Simulation summary

formula & system & method & remark & result \\
\hline
a-InGaZnO$_{4}$ (cooling rate 270 K/ps) & O atom (bonded to 4 Zn; 3.15 Å from the defect) at interstitial H (charge -1; as H on metal; nearest metals Zn at 1.7 Å, In at 1.9 Å, Ga at 2.9 Å, In at 3.1 Å and Ga at 3.5 Å) & r²SCAN & not checked against measurements; a learned potential made the glass; usually not the lowest form at this charge; includes a lasting rearrangement of the glass; without the cell's charged background, about 0.2 eV higher per unit of positive charge; with the core hole its sign may differ & ΔE$_{B}$(O 1s, initial state) with respect to the pristine-film O average -0.66 eV; initial-state oxygen 1s core-electron binding energy minus that of the same atom without the defect 0.06 eV \\
Ru(C2H5)Cp(CO)2 adsorbed on Ru(0001) precovered with 5.0 C2H5 per nm² & 1.59 nm² cell & RPBE//rev-vdW-DF2 & the same calculation in rev-vdW-DF2 missed its lab check on clean surfaces; the layer rearranges into a higher form than its reference, and a lower one may exist; the search may have missed a lower arrangement of the layer; it binds differently on the clean surface & change in adsorption energy relative to the clean surface (positive = weaker binding) 3.04 eV \\
a-InGaZnO (In:Ga:Zn = 1:2:1) & O atom (neighbours Ga at 1.92 Å (which has 4 O), Zn at 1.99 Å (4 O), Ga at 2.06 Å (3 O), In at 2.39 Å (6 O); 3.6 Å from the defect) at an O vacancy (charge 0; the missing O was bonded to 3 Ga; nearest metals Ga at 1.6 Å, Ga at 1.8 Å, Ga at 2.4 Å, Zn at 2.7 Å and Ga at 3.5 Å), broadened by 1 eV, energy scale aligned to the experimental peak of ZnO & r²SCAN with half a core hole & such values missed their lab check; a learned potential made the glass & leading-edge position of the O K-edge XAS at σ$_{abs}$ = 0.25 Mb 532.65 eV; O K-edge XAS centroid (528–548 eV) 538.29 eV; energy of the 1st of 2 peaks in the oxygen K-edge X-ray absorption spectrum 534.6 eV; position of the 2nd of 2 oxygen K-edge absorption peaks 538.2 eV \\
a-InGaZnO (In:Ga:Zn = 2:2:1) & Ga atom (bonded to 4 O at 1.82 to 1.96 Å), defect-free, melt-quenched sample 5 & r²SCAN & such values missed their lab check; a learned potential made the glass & ⁷¹Ga C_Q 14.8 MHz; η$_{Q}$ 0.42 \\
clean Cu(111) surface & reaction [CHO2]* + HfCp(NMe2)3 → NMe2* + [CHO2]Hf(C5H5)(NMe2)2* (HfCp(NMe2)3 = (cyclopentadienyl)tris(dimethylamido)hafnium) at a full inhibitor layer of HCOOH (bound by HCOOH → CHO2* + ½ H2; 6.7 per nm²), surface cell area 1.48 nm² & r²SCAN+rVV10 & not checked against measurements; a surface atom is drawn up, over an unknown barrier & energy change of reaction from isolated reactants to adsorbed products 0.09 eV \\
HNMe2 adsorbed on fluorinated wurtzite ZnO(10-10), with 11.9 F per nm² & coverage 0.75 × 10¹⁴ cm⁻², molecular state & rev-vdW-DF2//r²SCAN+rVV10 & not checked against measurements; the surface is metastable, as it has a lower form; a bond of the surface opens & adsorbate binding energy E$_{b}$ (more negative = stronger binding) -1.50 eV \\
amorphous Al$_{2}$O$_{3}$ with 7.2 OH/nm² & reaction Mo(MeCp)(CO)2(NO) → Mo(MeCp)(CO)(NO)* + CO (Mo(MeCp)(CO)2(NO) = dicarbonyl(methylcyclopentadienyl)(nitrosyl)molybdenum) at a full inhibitor layer of (dimethylamino)trimethylsilane (bound by SiMe3(NMe2) + H* → SiC3H9* + C2H7N; 2.7 per nm²), less one molecule per cell,, surface cell area 1.11 nm² & optB88-vdW//r²SCAN+rVV10 & not checked against measurements; one patch of a glass that a learned potential made; the slab has a lower form & energy change of reaction from isolated reactants to adsorbed products -0.82 eV; E(separated products) − E(separated reactants) -0.36 eV \\
amorphous HfO$_{2}$ with 6.7 OH/nm² & reaction [C4H10N]* + HfCp(NMe2)3 → NMe2* + [C4H10N]Hf(C5H5)(NMe2)2 (HfCp(NMe2)3 = (cyclopentadienyl)tris(dimethylamido)hafnium) at a full inhibitor layer of butylamine (bound by BuNH2 + OH* → C4H10N* + H2O; 4.2 per nm²), less one molecule per cell,, surface cell area 1.19 nm² & ωB97M-V//r²SCAN+rVV10 & not checked against measurements; from a constrained structure, not a true saddle; one patch of a glass that a learned potential made; the constraint may raise the top & transition-state energy referenced to the reactants at infinite separation 0.09 eV; transition-state energy relative to the adsorbed state 1.03 eV \\